Calculated properties

Q: What does r2SCAN meta-GGA give for CaCu5-type Cu$_{5}$Y?
A: The B$_{0}$ is 124 GPa.